When C on P's site in Sr2ZnBiP [P21/m] is calculated with r2SCAN+rVV10 with HSE06 band edges, the (-1/0) charge transition level above the VBM is 0.16 eV and the (-1/0) charge transition level below the CBM is 0.68 eV.
We ran HSE06 on interstitial bismuth (Bi_i) in Bi4In2S9 [P-3c1, no. 165] and found that its (+1/+3) charge transition level above the VBM is 1.06 eV and its (+1/+3) charge transition level below the CBM is 0.19 eV.
When interstitial zirconium (Zr_i) in BaZrN2 [P4/nmm, no. 129] is calculated with HSE06 (remark: further charges may be stable), the (+3/+4) charge transition level above the VBM is 1.98 eV, the (+3/+4) charge transition level below the CBM is 0.08 eV, the (+2/+3) charge transition level above the VBM is 2.02 eV, the (+2/+3) charge transition level below the CBM is 0.05 eV, the (+1/+2) charge transition level above the VBM is 2.05 eV and the (+1/+2) charge transition level below the CBM is 0.02 eV.
When a gallium vacancy (VGa) in BiGaIr2S6 [P21/m, no. 11] is calculated with DD-RSH-CAM, the (-1/0) charge transition level above the VBM is 0.24 eV, the (-1/0) charge transition level below the CBM is 1.52 eV, the (-2/-1) charge transition level above the VBM is 0.88 eV, the (-2/-1) charge transition level below the CBM is 0.88 eV, the (-3/-2) charge transition level above the VBM is 1.18 eV and the (-3/-2) charge transition level below the CBM is 0.58 eV.
When phosphorus substituting for silicon (PSi) in LiAlSi2O6 [C2/c, no. 15] is calculated with HSE06, the (-1/+1) charge transition level above the VBM is 5.72 eV and the (-1/+1) charge transition level below the CBM is 1.82 eV.
When oxygen substituting for tellurium (OTe) in barium ditelluride [I4/mcm, no. 140] is calculated with HSE06, the (-2/0) charge transition level above the VBM is 0.95 eV and the (-2/0) charge transition level below the CBM is 0.17 eV.
We ran r²SCAN on a hafnium vacancy paired with lithium in an interstitial position (V_Hf–Li_i) in monoclinic hafnium(IV) oxide [P21/c, no. 14] (remark: the host may rearrange around v_Hf–Li_i(+1)) and found that its (-1/+1) charge transition level above the VBM is 0.67 eV.
When copper substituting for gallium paired with an arsenic vacancy (CuGa–VAs) in gallium monoarsenide is calculated with HSE06, the (-1/+1) charge transition level above the VBM is 0.52 eV and the (-1/+1) charge transition level below the CBM is 0.83 eV.
We ran HSE06 on interstitial Zn in SrZnF4 [I41/a] (remark: further charges may be stable) and found that its (0/+2) charge transition level above the VBM is 5.55 eV and its (0/+2) charge transition level below the CBM is 2.05 eV.
We ran r2SCAN+rVV10 with HSE06 band edges on chromium substituting for tungsten (CrW) in W3Te2Se4 [P-6m2, no. 187] (Wyckoff site 1a, x = 0, y = 0, z = 0) (remark: further charges may be stable) and found that its (0/+1) charge transition level above the VBM is 0.23 eV, its (0/+1) charge transition level below the CBM is 0.86 eV, its (-1/0) charge transition level above the VBM is 0.87 eV and its (-1/0) charge transition level below the CBM is 0.22 eV.
We ran r2SCAN with HSE06 band edges on Mg vacancy in Mg4Nb2O9 [P-3c1] (site 4d at 1/3 2/3 0.02) and found that its (+1/+2) charge transition level above the VBM is 0.70 eV, its (+1/+2) charge transition level below the CBM is 4.57 eV, its (-2/-1) charge transition level above the VBM is 1.47 eV and its (-2/-1) charge transition level below the CBM is 3.80 eV.
When nitrogen substituting for sulfur (NS) in InAsS3 [Pnma, no. 62] (4c site (0.32, 0.25, 0.2)) is calculated with r2SCAN+rVV10 with HSE06 band edges, the (-1/+1) charge transition level above the VBM is 0.88 eV and the (-1/+1) charge transition level below the CBM is 0.78 eV.
When lithium substituting for magnesium (LiMg) in Ca2MgO3 [P-3m1, no. 164] is calculated with r2SCAN with HSE06 band edges (remark: further charges may be stable), the (-1/0) charge transition level above the VBM is 1.05 eV and the (-1/0) charge transition level below the CBM is 4.68 eV.
We ran HSE06 on iron substituting for silicon (FeSi) in 3C-carborundum [F-43m, no. 216] and found that its (+1/+2) charge transition level above the VBM is 0.15 eV and its (+1/+2) charge transition level below the CBM is 2.08 eV.
When manganese substituting for zinc (MnZn) in wurtzite-derived Zn3WN4 (Wyckoff 4b, (x, y, z) = (0.25, 0.33, 0.5)) is calculated with DD-RSH-CAM, the (0/+1) charge transition level above the VBM is 0.46 eV and the (0/+1) charge transition level below the CBM is 3.75 eV.
We ran r2SCAN with HSE06 band edges on sulfur on the zinc site (SZn) in ZnBe2S3 [Fdd2, no. 43] and found that its (+1/+2) charge transition level above the VBM is 0.30 eV, its (+1/+2) charge transition level below the CBM is 3.80 eV, its (0/+1) charge transition level above the VBM is 1.00 eV, its (0/+1) charge transition level below the CBM is 3.10 eV, its (-1/0) charge transition level above the VBM is 2.32 eV and its (-1/0) charge transition level below the CBM is 1.78 eV.
When aluminum substituting for tin (AlSn) in ZnSnSbAs [Cc, no. 9] is calculated with HSE06, the (-1/0) charge transition level above the VBM is 0.01 eV and the (-1/0) charge transition level below the CBM is 0.50 eV.
When fluorine substituting for oxygen (FO) in epsilon-bismuth sesquioxide [Pccn, no. 56] (4c site (0.25, 0.25, 0.49)) is calculated with HSE06 (remark: further charges may be stable), the (-1/+1) charge transition level above the VBM is 3.18 eV and the (-1/+1) charge transition level below the CBM is 0.09 eV.
We ran HSE06 on nitrogen on the oxygen site (NO) in Al11O15N [P1, no. 1] (Wyckoff site 1a, x = 0.78, y = 0.74, z = 0.99) and found that its (0/+1) charge transition level above the VBM is 1.13 eV, its (0/+1) charge transition level below the CBM is 4.83 eV, its (-1/0) charge transition level above the VBM is 1.26 eV and its (-1/0) charge transition level below the CBM is 4.70 eV.
When interstitial platinum (Pt_i) in platinous sulfide [P42/mmc, no. 131] is calculated with HSE06 (remark: further charges may be stable), the (+2/+3) charge transition level above the VBM is 0.17 eV, the (+2/+3) charge transition level below the CBM is 1.49 eV, the (+1/+2) charge transition level above the VBM is 0.27 eV, the (+1/+2) charge transition level below the CBM is 1.39 eV, the (0/+1) charge transition level above the VBM is 1.03 eV and the (0/+1) charge transition level below the CBM is 0.62 eV.
When interstitial gallium (Ga_i) in gallium orthovanadate [C2/m, no. 12] is calculated with HSE06, the (+2/+3) charge transition level above the VBM is 1.66 eV and the (+2/+3) charge transition level below the CBM is 2.05 eV.
When F on O's site next to Mg on Ga's site in beta-Ga2O3 [C2/m] is calculated with PBE0, the (0/+1) charge transition level above the VBM is 0.87 eV.
When Pb on Li's site in Rb2Li14Pb3O14 [Immm] (site 16o at 0.23 0.34 0.13) is calculated with HSE06, the (+1/+3) charge transition level above the VBM is 1.42 eV and the (+1/+3) charge transition level below the CBM is 2.00 eV.
When fluorine substituting for oxygen (FO) in pseudowollastonite-type barium metagermanate (Wyckoff position 8f (0.22, 0.41, 0.39)) is calculated with HSE06, the (-1/+1) charge transition level above the VBM is 3.69 eV and the (-1/+1) charge transition level below the CBM is 1.73 eV.